[PBEsol with a finer k-mesh on r2SCAN+rVV10 geometries] short-circuited RuO2(101)/ZnO(0001)/RuO2(101) capacitor with a wurtzite film and O-terminated electrodes, 8 cation planes thick, rutile RuO2 strained to fit the film, abrupt single-domain model (remark: the same calculation in HSE06 missed its lab check; carriers spilled into the film in r2SCAN+rVV10, so barriers and fields reflect a pinned band edge, not the interface): n-type SBH (polarization away from the interface) = 0.48 eV, electron Schottky barrier height with polarization pointing toward the interface = -0.60 eV, φ_Bp at the interface where P points from the electrode into the film = 0.24 eV, p-type Schottky barrier with polarisation pointing towards the interface = 1.31 eV
[PBEsol on r2SCAN+rVV10 geometries] a shorted capacitor of wurtzite Al0.67Sc0.33N (0001) between N-ended WN(0001) electrodes, 8 cation planes thick, ordered alloy with zigzag chains of the rarer cation, NiAs-type WN strained to fit the film, abrupt single-domain model (remark: the same calculation in HSE06 missed its lab check; an electrode reconstructed; a band edge is near the Fermi level in r2SCAN+rVV10, so carriers may spill into the film): n-type SBH (polarization away from the interface) = 2.25 eV, electron Schottky barrier height with polarization pointing toward the interface = 2.61 eV, φ_Bp at the interface where P points from the electrode into the film = 0.60 eV, p-type Schottky barrier with polarisation pointing towards the interface = 0.24 eV
[HSE06 band edges on the r2SCAN+rVV10 line-up] short-circuited TiN(111)/Al0.67Sc0.33N(0001)/TiN(111) capacitor with a wurtzite film and Ti-terminated electrodes, 16 cation layers, ordered alloy whose minority cations form zigzag chains, rocksalt TiN pseudomorphic to the film, single ferroelectric domain, abrupt junctions (remark: this method missed its lab check; the electrode is strained by up to 5.6%): n-type SBH (polarization away from the interface) = 0.98 eV, electron Schottky barrier height with polarization pointing toward the interface = 2.10 eV, φ_Bp at the interface where P points from the electrode into the film = 3.28 eV, p-type Schottky barrier with polarisation pointing towards the interface = 2.16 eV
[PBEsol with a finer k-mesh on r2SCAN+rVV10 geometries] shorted metal-ferroelectric-metal structure of Pca2_1 Hf0.5Zr0.5O2(111) with Ru(0001) as top and bottom electrodes, 6 cation planes thick, ordered alloy, hcp Ru strained to fit the film, abrupt single-domain model, polarization counted from cubic fluorite, with 1/2 O removed and 1/2 F added for each outermost cation at its top interface, polarized toward the top interface (remark: the same calculation in HSE06 missed its lab check): n-type SBH (polarization away from the interface) = 1.52 eV, electron Schottky barrier height with polarization pointing toward the interface = 1.60 eV, φ_Bp at the interface where P points from the electrode into the film = 2.47 eV, p-type Schottky barrier with polarisation pointing towards the interface = 2.39 eV
[PBEsol with a finer k-mesh on r2SCAN+rVV10 geometries] short-circuited SrMoO3/KNbO3/SrMoO3 (001) capacitor with a tetragonal P4mm film and MoO2-terminated electrodes, 17 cation planes with KO outermost, SrMoO3 (Pm-3m perovskite) strained to the film's in-plane cell, sharp-interface monodomain model (remark: the same calculation in HSE06 missed its lab check; sensitive to the k-mesh; carriers spilled into the film in r2SCAN+rVV10, so barriers and fields reflect a pinned band edge, not the interface): n-type SBH (polarization away from the interface) = 0.05 eV, electron Schottky barrier height with polarization pointing toward the interface = -0.32 eV, φ_Bp at the interface where P points from the electrode into the film = 1.49 eV, p-type Schottky barrier with polarisation pointing towards the interface = 1.87 eV
[r2SCAN+rVV10] shorted metal-ferroelectric-metal structure of Pca2_1 Hf0.5Zr0.5O2(001) with W(110) as top and bottom electrodes, monodomain layer 8 cation planes thick, ordered cation sublattice, abrupt junctions, bcc W strained to be commensurate with the layer, P measured from cubic fluorite, H-rich upper interface (1/2 extra per outermost cation), polarized away from it (remark: the same calculation in HSE06 missed its lab check): n-type SBH (polarization away from the interface) = 1.84 eV, electron Schottky barrier height with polarization pointing toward the interface = 1.91 eV, φ_Bp at the interface where P points from the electrode into the film = 2.78 eV, p-type Schottky barrier with polarisation pointing towards the interface = 2.70 eV
[LDA on r2SCAN+rVV10 geometries] Pt(001)/P4mm-BaTiO3(001)/Pt(001) junction in short circuit, 16 cation planes thick, ending in TiO2 below and BaO above, fcc Pt strained to fit the film, abrupt single-domain model, polarized toward the top interface (remark: the same calculation in HSE06 missed its lab check): n-type SBH (polarization away from the interface) = 0.30 eV, electron Schottky barrier height with polarization pointing toward the interface = 0.77 eV, φ_Bp at the interface where P points from the electrode into the film = 1.49 eV, p-type Schottky barrier with polarisation pointing towards the interface = 1.01 eV
[PBEsol with a finer k-mesh on r2SCAN+rVV10 geometries] a shorted capacitor of polar (Pca21) Hf0.5Zr0.5O2 (001) between Ni(110) electrodes, 8 cation planes thick, ordered alloy, fcc Ni strained to fit the film, abrupt single-domain model, polarization counted from cubic fluorite (remark: the same calculation in HSE06 missed its lab check): n-type SBH (polarization away from the interface) = 1.67 eV, electron Schottky barrier height with polarization pointing toward the interface = 2.19 eV, φ_Bp at the interface where P points from the electrode into the film = 2.38 eV, p-type Schottky barrier with polarisation pointing towards the interface = 1.87 eV
[r2SCAN+rVV10] a shorted capacitor of tetragonal (P4mm) PbTiO3 (001) between SrO-ended SrMoO3(001) electrodes, 17 cation planes thick, ending in TiO2, cubic perovskite SrMoO3 strained to fit the film, abrupt single-domain model (remark: the same calculation in HSE06 missed its lab check; sensitive to the k-mesh; carriers spilled into the film in r2SCAN+rVV10, so barriers and fields reflect a pinned band edge, not the interface): n-type SBH (polarization away from the interface) = 0.56 eV, electron Schottky barrier height with polarization pointing toward the interface = -0.56 eV, φ_Bp at the interface where P points from the electrode into the film = 1.39 eV, p-type Schottky barrier with polarisation pointing towards the interface = 2.52 eV
[PBEsol with a finer k-mesh on r2SCAN+rVV10 geometries] tetragonal P4mm BaTiO3(001) slab between two Ru-terminated RuAl(001) contacts held at the same potential, t_FE = 17 cation layers, TiO2-terminated, RuAl (CsCl type) strained to the FE lattice, sharp interfaces, single domain (remark: the same calculation in HSE06 missed its lab check; the electrode is strained by up to 5.9%; carriers spilled into the film in r2SCAN+rVV10, so barriers and fields reflect a pinned band edge, not the interface): n-type SBH (polarization away from the interface) = 0.41 eV, electron Schottky barrier height with polarization pointing toward the interface = -0.12 eV, φ_Bp at the interface where P points from the electrode into the film = 1.40 eV, p-type Schottky barrier with polarisation pointing towards the interface = 1.93 eV
[PBEsol with a finer k-mesh on r2SCAN+rVV10 geometries] a shorted capacitor of tetragonal (P4mm) BaTiO3 (001) between V(001) electrodes, 17 cation planes thick, ending in BaO, bcc V strained to fit the film, abrupt single-domain model, polarity named as it started (remark: the same calculation in HSE06 missed its lab check; the electrode is strained by up to 5.9%; the film lost most of its polarization as it relaxed; carriers spilled into the film in r2SCAN+rVV10, so barriers and fields reflect a pinned band edge, not the interface; rough, as the potential in the film isn't linear): n-type SBH (polarization away from the interface) = -0.43 eV, electron Schottky barrier height with polarization pointing toward the interface = -0.47 eV, φ_Bp at the interface where P points from the electrode into the film = 2.19 eV, p-type Schottky barrier with polarisation pointing towards the interface = 2.22 eV
[HSE06 band edges on the r2SCAN+rVV10 line-up] wurtzite-phase Al0.67Sc0.33N(0001) layer between two platinum (111) contacts held at the same potential, single-domain ordered-alloy slab with 10 cation planes, minority cations forming zigzag chains, fcc platinum strained to fit the slab, atomically abrupt interfaces (remark: this method missed its lab check): n-type SBH (polarization away from the interface) = 2.22 eV, electron Schottky barrier height with polarization pointing toward the interface = 2.54 eV, φ_Bp at the interface where P points from the electrode into the film = 2.02 eV, p-type Schottky barrier with polarisation pointing towards the interface = 1.70 eV
[r2SCAN+rVV10] shorted metal-ferroelectric-metal structure of Pca2_1 Hf0.5Zr0.5O2(001) with Mo(110) as top and bottom electrodes, thickness: 8 cation planes, alloy: ordered, electrodes: bcc Mo strained to the film, model: abrupt, single-domain, P reference: cubic fluorite, top interface: 100% Y on the outermost cation sites and 1/2 O removed per site, P direction: bottom to top (remark: the same calculation in HSE06 missed its lab check): n-type SBH (polarization away from the interface) = 1.48 eV, electron Schottky barrier height with polarization pointing toward the interface = 0.86 eV, φ_Bp at the interface where P points from the electrode into the film = 3.10 eV, p-type Schottky barrier with polarisation pointing towards the interface = 3.72 eV
[HSE06 band edges on the r2SCAN+rVV10 line-up] a shorted capacitor of wurtzite Al0.67Sc0.33N (0001) on Ti-ended TiN(111) and under Al(111), 8 cation planes thick, ordered alloy with zigzag chains of the rarer cation, rock-salt TiN and fcc Al strained to fit the film, abrupt single-domain model, polarized toward the top interface (remark: this method missed its lab check; the bottom electrode is strained by up to 5.6%): n-type SBH (polarization away from the interface) = 0.96 eV, electron Schottky barrier height with polarization pointing toward the interface = 1.44 eV, φ_Bp at the interface where P points from the electrode into the film = 3.27 eV, p-type Schottky barrier with polarisation pointing towards the interface = 2.79 eV
[PBEsol with a finer k-mesh on r2SCAN+rVV10 geometries] a shorted capacitor of wurtzite AlN (0001) between N-ended VN(111) electrodes, 8 cation planes thick, rock-salt VN strained to fit the film, abrupt single-domain model (remark: the same calculation in HSE06 missed its lab check; the electrode is strained by up to 5.6%; an electrode reconstructed): n-type SBH (polarization away from the interface) = 3.02 eV, electron Schottky barrier height with polarization pointing toward the interface = 3.50 eV, φ_Bp at the interface where P points from the electrode into the film = 1.22 eV, p-type Schottky barrier with polarisation pointing towards the interface = 0.74 eV
[PBEsol on r2SCAN+rVV10 geometries] short-circuited TiN(111)/Ga0.67Sc0.33N(0001)/TiN(111) capacitor with a wurtzite film and Ti-terminated electrodes, monodomain ordered-alloy slab of 8 cation planes, minority cations forming zigzag chains, NaCl-structure TiN strained to be commensurate with the slab (remark: the same calculation in HSE06 missed its lab check; an interface reacted): n-type SBH (polarization away from the interface) = 1.13 eV, electron Schottky barrier height with polarization pointing toward the interface = 0.45 eV, φ_Bp at the interface where P points from the electrode into the film = 1.87 eV, p-type Schottky barrier with polarisation pointing towards the interface = 2.55 eV
[PBEsol on r2SCAN+rVV10 geometries] polar orthorhombic HfO2(001) thin film (space group Pca2_1) with silicon-terminated CoSi2(001) top and bottom electrodes shorted together, single-domain film of 8 cation layers, abrupt interfaces, fluorite CoSi2 coherently strained to the film, cubic fluorite as the polarization reference (remark: the same calculation in HSE06 missed its lab check; the electrode is strained by up to 5.6%): n-type SBH (polarization away from the interface) = 1.61 eV, electron Schottky barrier height with polarization pointing toward the interface = 1.52 eV, φ_Bp at the interface where P points from the electrode into the film = 2.75 eV, p-type Schottky barrier with polarisation pointing towards the interface = 2.83 eV
[RPBE on r2SCAN+rVV10 geometries] t-Hf0.5Zr0.5O2(100) (space group P42/nmc) between Ti-terminated TiN(111) electrodes in short circuit, 8 cation planes thick, ordered alloy, clamped to the polar phase's lattice, pseudocubic indices, fourfold axis in the plane along the polar phase's long axis, rock-salt TiN strained to fit the film, abrupt single-domain model (remark: the same calculation in HSE06 missed its lab check): electron injection barrier (average of top and bottom contacts) = 0.49 eV, hole injection barrier averaged over the top and bottom electrodes = 3.87 eV
[HSE06 band edges on the r2SCAN+rVV10 line-up] shorted capacitor of wurtzite Al0.67Sc0.33N (0001) on Ti-ended TiN(111) and under Ru(0001), 8 cation planes thick, ordered alloy with zigzag chains of the rarer cation, rock-salt TiN and hcp Ru strained to fit the film, abrupt single-domain model, polarized away from the top interface (remark: this method missed its lab check; the bottom electrode is strained by up to 5.6%): n-type SBH (polarization away from the interface) = 1.97 eV, electron Schottky barrier height with polarization pointing toward the interface = 2.07 eV, φ_Bp at the interface where P points from the electrode into the film = 2.27 eV, p-type Schottky barrier with polarisation pointing towards the interface = 2.17 eV
[PBEsol with a finer k-mesh on r2SCAN+rVV10 geometries] a shorted capacitor of tetragonal (P4mm) PbTiO3 (001) between RuO2-ended SrRuO3(001) electrodes, 9 cation planes thick, ending in PbO, cubic perovskite SrRuO3 strained to fit the film, abrupt single-domain model (remark: the same calculation in HSE06 missed its lab check; the film is so thin that its interfaces distort its middle; a band edge may be pinned at the Fermi level): n-type SBH (polarization away from the interface) = 0.70 eV, electron Schottky barrier height with polarization pointing toward the interface = 0.15 eV, φ_Bp at the interface where P points from the electrode into the film = 0.83 eV, p-type Schottky barrier with polarisation pointing towards the interface = 1.39 eV
[r2SCAN+rVV10] a shorted capacitor of polar (Pca21) HfO2 (111) between Ir(111) electrodes, 6 cation planes thick, fcc Ir strained to fit the film, abrupt single-domain model, polarization counted from cubic fluorite (remark: the same calculation in HSE06 missed its lab check): n-type SBH (polarization away from the interface) = 2.45 eV, electron Schottky barrier height with polarization pointing toward the interface = 2.59 eV, φ_Bp at the interface where P points from the electrode into the film = 2.48 eV, p-type Schottky barrier with polarisation pointing towards the interface = 2.35 eV
[LDA on r2SCAN+rVV10 geometries] Pt(001)/P4mm-PbTiO3(001)/Pt(001) junction in short circuit, 17 cation planes thick, ending in TiO2, fcc Pt strained to fit the film, abrupt single-domain model, with Hf in place of all the outermost cations at its top interface, polarized away from the top interface (remark: the same calculation in HSE06 missed its lab check; a band edge may be pinned at the Fermi level): n-type SBH (polarization away from the interface) = 0.38 eV, electron Schottky barrier height with polarization pointing toward the interface = 0.29 eV, φ_Bp at the interface where P points from the electrode into the film = 1.26 eV, p-type Schottky barrier with polarisation pointing towards the interface = 1.35 eV
[HSE06 band edges on the r2SCAN+rVV10 line-up] wurtzite-phase AlN(0001) layer between two iridium (001) contacts held at the same potential, film thickness 8 cation planes, face-centered cubic iridium strained in-plane to match the film, atomically sharp interfaces, single-domain state (remark: this method missed its lab check): n-type SBH (polarization away from the interface) = 3.21 eV, electron Schottky barrier height with polarization pointing toward the interface = 3.76 eV, φ_Bp at the interface where P points from the electrode into the film = 2.48 eV, p-type Schottky barrier with polarisation pointing towards the interface = 1.93 eV
[HSE06 band edges on the r2SCAN+rVV10 line-up] wurtzite-phase Al0.67Sc0.33N(0001) layer between two aluminum (111) contacts held at the same potential, 8 cation planes thick, ordered alloy with zigzag chains of the rarer cation, fcc Al strained to fit the film, abrupt single-domain model, with 1/3 N added for each outermost cation at its top interface, polarized away from the top interface (remark: this method missed its lab check; an electrode reconstructed): n-type SBH (polarization away from the interface) = 1.18 eV, electron Schottky barrier height with polarization pointing toward the interface = 1.48 eV, φ_Bp at the interface where P points from the electrode into the film = 3.09 eV, p-type Schottky barrier with polarisation pointing towards the interface = 2.79 eV
[RPBE on r2SCAN+rVV10 geometries] Au(001)/P4mm-BaTiO3(001)/Au(001) junction in short circuit, 16 cation planes thick, ending in TiO2 below and BaO above, fcc Au strained to fit the film, abrupt single-domain model, polarized toward the top interface (remark: the same calculation in HSE06 missed its lab check; sensitive to the k-mesh; a band edge is near the Fermi level in r2SCAN+rVV10, so carriers may spill into the film): n-type SBH (polarization away from the interface) = 0.14 eV, electron Schottky barrier height with polarization pointing toward the interface = 0.25 eV, φ_Bp at the interface where P points from the electrode into the film = 1.78 eV, p-type Schottky barrier with polarisation pointing towards the interface = 1.67 eV
[PBEsol with a finer k-mesh on r2SCAN+rVV10 geometries] Al(001)/P4mm-BaTiO3(001)/Al(001) junction in short circuit, 17 cation planes thick, ending in BaO, fcc Al strained to fit the film, abrupt single-domain model (remark: the same calculation in HSE06 missed its lab check; an electrode reconstructed; sensitive to spin; carriers spilled into the film in r2SCAN+rVV10, so barriers and fields reflect a pinned band edge, not the interface; rough, as the potential in the film isn't linear): n-type SBH (polarization away from the interface) = -0.37 eV, electron Schottky barrier height with polarization pointing toward the interface = -0.41 eV, φ_Bp at the interface where P points from the electrode into the film = 2.15 eV, p-type Schottky barrier with polarisation pointing towards the interface = 2.19 eV
[RPBE on r2SCAN+rVV10 geometries] polar orthorhombic Hf0.5Zr0.5O2(001) thin film (space group Pca2_1) with silicon-terminated CoSi2(001) top and bottom electrodes shorted together, 8 cation planes thick, ordered alloy, fluorite-type CoSi2 strained to fit the film, abrupt single-domain model, polarization counted from cubic fluorite, with 1 O removed for each outermost cation at its top interface, polarized toward the top interface (remark: the same calculation in HSE06 missed its lab check; the electrode is strained by up to 5.1%): n-type SBH (polarization away from the interface) = 1.17 eV, electron Schottky barrier height with polarization pointing toward the interface = 0.38 eV, φ_Bp at the interface where P points from the electrode into the film = 2.94 eV, p-type Schottky barrier with polarisation pointing towards the interface = 3.73 eV
[PBEsol with a finer k-mesh on r2SCAN+rVV10 geometries] MoN/o-Hf0.5Zr0.5O2/MoN stack in short circuit ((001)-oriented Pca2_1 film, Mo-terminated (0001) electrodes), 8-cation-layer film, cation-ordered, MoN electrodes (NiAs structure) strained to the film's lattice, monodomain, sharp interfaces, polarization referenced to the cubic fluorite phase (remark: the same calculation in HSE06 missed its lab check; the electrode is strained by up to 8.1%): n-type SBH (polarization away from the interface) = 1.13 eV, electron Schottky barrier height with polarization pointing toward the interface = 1.82 eV, φ_Bp at the interface where P points from the electrode into the film = 2.91 eV, p-type Schottky barrier with polarisation pointing towards the interface = 2.23 eV
[r2SCAN+rVV10] shorted metal-ferroelectric-metal structure of Pca2_1 HfO2(001) with W(110) as top and bottom electrodes, 8 cation layers in the film, W (bcc, Im-3m) strained to the film's in-plane lattice, sharp-interface monodomain model, P defined with respect to cubic fluorite (remark: the same calculation in HSE06 missed its lab check): n-type SBH (polarization away from the interface) = 1.95 eV, electron Schottky barrier height with polarization pointing toward the interface = 2.24 eV, φ_Bp at the interface where P points from the electrode into the film = 3.04 eV, p-type Schottky barrier with polarisation pointing towards the interface = 2.75 eV
[spin-polarized r2SCAN+rVV10 on geometries relaxed without spin] a shorted capacitor of tetragonal (P4mm) BaTiO3 (001) between Rh(001) electrodes, 16 cation planes thick, ending in TiO2 below and BaO above, fcc Rh strained to fit the film, abrupt single-domain model, polarized toward the top interface, reached by spontaneous reversal from the opposite polarity (remark: the same calculation in HSE06 missed its lab check): n-type SBH (polarization away from the interface) = 0.48 eV, electron Schottky barrier height with polarization pointing toward the interface = 0.77 eV, φ_Bp at the interface where P points from the electrode into the film = 1.75 eV, p-type Schottky barrier with polarisation pointing towards the interface = 1.46 eV
[self-consistent HSE06 on r2SCAN+rVV10 geometries] short-circuited VN(111)/Al0.67Sc0.33N(0001)/VN(111) capacitor with a wurtzite film and N-terminated electrodes, 8 cation layers, ordered alloy whose minority cations form zigzag chains, rocksalt VN pseudomorphic to the film, single ferroelectric domain, abrupt junctions (remark: the same calculation in HSE06 missed its lab check; an electrode reconstructed; sensitive to spin; a hybrid is unreliable in the metal): n-type SBH (polarization away from the interface) = 2.84 eV, electron Schottky barrier height with polarization pointing toward the interface = 2.80 eV, φ_Bp at the interface where P points from the electrode into the film = 1.26 eV, p-type Schottky barrier with polarisation pointing towards the interface = 1.30 eV
[r2SCAN+rVV10] shorted metal-ferroelectric-metal structure of Pca2_1 ZrO2(001) with W(110) as top and bottom electrodes, 8 cation layers in the film, W (bcc, Im-3m) strained to the film's in-plane lattice, sharp-interface monodomain model, P defined with respect to cubic fluorite (remark: the same calculation in HSE06 missed its lab check): n-type SBH (polarization away from the interface) = 1.66 eV, electron Schottky barrier height with polarization pointing toward the interface = 1.79 eV, φ_Bp at the interface where P points from the electrode into the film = 2.76 eV, p-type Schottky barrier with polarisation pointing towards the interface = 2.63 eV